| formula | space group | system | functional | result |
|---|---|---|---|---|
| ScTiN2 | P4/mmm, #123 | - | LDA | B0 270 GPa |
| GaAlNAs | P3m1, #156 | - | LDA | density of electronic states g(E) within roughly 0.2 eV on either side of the Fermi level 0.151 states/eV per atom; average Fermi velocity 4.187 10⁵ m/s |
| Mg4SnN4 | P-43m, #215 | - | PBEsol | C44 77.39 GPa; Poisson's ratio (Voigt–Reuss–Hill average) 0.226; longitudinal wave velocity of the polycrystalline aggregate 7.628 km/s; vt (polycrystal) 4.540 km/s; Debye characteristic temperature from elastic data 635.1 K |
| RuWO5 | Amm2, #38 | (100)-plane biaxial strain: +0.75% | WC | total density of states (TDOS) at EF 0.233 states/eV per atom |
| boron arsenide | - | two-dimensional (2D) nanosheet | HSE06@PBE | electron affinity χ 3.9 eV |
| ZrSn3S8 | R-3m | - | PBE | Debye characteristic temperature from elastic data 270.9 K |
| GeSiO4 | P-421m, #113 | +2.4% biaxial strain in (001), no Poisson relaxation | rigid-ion Morse (force field) | total energy per atom referenced to zero strain 17.16 meV per atom; mean in-plane normal stress in the tension-positive convention 11.87 GPa |
| Co2PtNiGe8 | C2/m, #12 | (001)-plane biaxial strain: +1.6% | PET-OMat-S (machine-learned potential) | total energy per atom referenced to zero strain 2.840 meV per atom; mean in-plane normal stress in the tension-positive convention 1.888 GPa |